r2SCAN+rVV10 predicts that a shorted capacitor of wurtzite GaN (0001) between C-ended TaC(111) electrodes (8 cation planes thick, rock-salt TaC strained to fit the film, single domain, at the interface that the polarization points away from) (remark: not checked against measurements; an interface reacted) has a height of the first electrode layer above the film's outermost cations of 0.83 angstrom, a buckling of the interfacial electrode plane of 0.00 angstrom, a net Bader charge on the half of the electrode adjacent to the interface of 7.32 e/nm², an average atoms-in-molecules (AIM) charge q(N) of the film's outermost nitrogen of -1.50 e and a maximum protrusion of film nitrogen beyond the film's outermost cations of 2.21 angstrom.
DFT-PBEsol predicts that wurtzite AlN with 16.7% Mg and 16.7% Hf on the cation sublattice (fully relaxed, one Al32Mg8Hf8N48 SQS, lowest unconstrained polarization switching pathway found for 48 f.u.) (remark: not checked against measurements) has a ΔEsw (switching barrier) of 60.6 meV per formula unit.